Computed values

compound, space group, system, theory, result
Rh3Ga5, P-1, -, r²SCAN, states at the Fermi level 0.24 per eV per atom
O₆RhSr₂Y, P2₁/c, -, r²SCAN, resistivity times mean free path along worst axis 45.6 ×10⁻¹⁶ Ω m²; spin polarisation of current -100 %
SrPb2PtO6, P21/c, -, r²SCAN, formation energy -1.37 eV/atom
CNb₂Sb₂, R-3m, -, r2SCAN+rVV10, colour CIELAB (L*) 78; colour CIELAB (a*) 1; colour CIELAB (b*) 0.00; colour CIELAB (C*) 1
LuNiZn₄, P-6m2, -, r²SCAN, mean Bader basin volume (Lu) 15.6 Å³; mean Bader basin volume (Ni) 15.2 Å³; mean Bader basin volume (Zn) 15.2 Å³
Ca2MgAl, P4/mmm, -, r²SCAN, resistivity times mean free path along worst axis 18.2 ×10⁻¹⁶ Ω m²
InAlS3, P21/m, -, r2SCAN+rVV10 shifted to the HSE06 gap, refractive index at 589 nm (at 6° from c) 2.43; refractive index at 589 nm (along b) 2.47; refractive index at 589 nm (nearly perpendicular to the bc plane) 2.75
Au₄NiPd₃, I4/mmm, -, r²SCAN, plasma frequency 4.13 eV; rms Fermi velocity 4.41 ×10⁵ m/s; resistivity times mean free path 15.0 ×10⁻¹⁶ Ω m²; lowest plasma frequency 3.84 eV; highest plasma frequency 4.27 eV; resistivity times mean free path along best axis 13.7 ×10⁻¹⁶ Ω m²
CsKC4N6, C2/c, -, r²SCAN, field gradient Vzz (Cs) -6.92 ×10²¹ V/m²; field gradient's asymmetry (Cs) 0.52; quadrupole coupling size (Cs) 0.574 MHz; highest NQR line (Cs) 0.119 MHz; field gradient Vzz (K) -0.90 ×10²¹ V/m²; field gradient's asymmetry (K) 0.99
Mn2Co4GaAl, P4/mmm, -, r²SCAN, interband ε2 (0.5 eV) 61; interband ε2 (0.75 eV) 28; interband ε2 (1 eV) 21; interband ε2 (1.25 eV) 22; interband ε2 (1.5 eV) 19; interband ε2 (2 eV) 17
barium diselenide, C2/c, -, r2SCAN+rVV10, electron mass (along a) 0.13 m_e; electron mass (along b) 0.46 m_e; electron mass (normal to the ab plane) 5.4 m_e
AcBO₃, Pnma, -, r²SCAN, hole mass (along b) 1.1 m_e; hole mass (along c) 5.8 m_e; hole mass (along a) 17 m_e
NaBaLaCl6, P-31c, -, r2SCAN+rVV10, electron density of states mass 41 m_e; effective density of conduction states at 300 K 6.6e+21 per cm³; distance to the next conduction band 0.00 eV; hole mass 8.3 m_e; hole density of states mass 15 m_e; effective density of valence states at 300 K 1.5e+21 per cm³
CrGa₂, P4/mmm, -, r²SCAN, states at the Fermi level 0.50 per eV per atom
AlCo₄Ge₃Y₂, P-4m2, -, r²SCAN, states at the Fermi level per eV per atom of its element (Y 4d) 0.65; states at the Fermi level per eV per atom of its element (Co 3d) 0.96; states at the Fermi level per eV per atom of its element (Al 3p) 0.45; states at the Fermi level per eV per atom of its element (Ge 4s) 0.027; states at the Fermi level per eV per atom of its element (Ge 4p) 0.33
FrPSn, P6₃mc, 119Sn Mössbauer parameters, r2SCAN+rVV10, isomer shift against CaSnO3 or SnO2 (Sn) 2.38 mm/s; quadrupole splitting (Sn) 1.35 mm/s; field gradient Vzz (Sn) -16.3 ×10²¹ V/m²; field gradient's asymmetry (Sn) 0.00